formula; symmetry; case; functional; result
calcium orthotellurate; R-3; neutral O-site vacancy, O-rich limit; DFT-r2SCAN; defect formation energy 4.00 eV
BaPd4B; Pnma; (011) face; DFT-r2SCAN; surface energy 1.04 J/m²
Zr5AlPb3; P63/mcm; -; DFT-r2SCAN; "density 9.15 g/cm³; energy above competing phases -26 meV/atom; cohesive energy 4.95 eV/atom; states at Fermi level 0.63 per eV per atom"
Ca2ScPt7As3; I-4m2; (116) face; DFT-r2SCAN; surface energy 1.14 J/m²